Simulation summary

formula; space group; case; method; remark; energy of substitution [eV]
K2NaInP2; C2/c; C substituting for P, 1 in 8; DFT-HSE06; doubtful: it includes the strain energy of another functional's geometry; 4.78
antiperovskite Sr3NBi; -; S dopant on a N site, on 1 of 7 sublattice sites; r2SCAN+rVV10; -; -1.81
ZrPS; C2/m; Se dopant on a S site, on 1 of 10 sublattice sites; DFT-PBEsol; -; 0.58
magnesium selenide; P4_2/mnm; Bi dopant on a Se site, on 1 of 16 sublattice sites; MS2; doubtful: it includes the strain energy of another functional's geometry; 3.98
In2Al3BAs6; Cm; Ge dopant on an In site (site 2 of 2), on 1 of 6 sublattice sites; PET-MAD-S 1.6 (machine-learned potential); -; 0.51
Ga5AlP4As2; Pm; Si dopant on a P site (site 1 of 4), on 1 of 8 sublattice sites; r2SCAN+D3(BJ); -; 1.98
Y2Ir3Si5; C2/c; Ga dopant on a Si site (site 3 of 3), on 1 of 20 sublattice sites; DFT-PBEsol; -; 0.68
hafnium tritelluride; P2_1/m; I dopant on a Te site (site 1 of 3), on 1 of 24 sublattice sites; rev-vdW-DF2; doubtful: it includes the strain energy of another functional's geometry; -0.27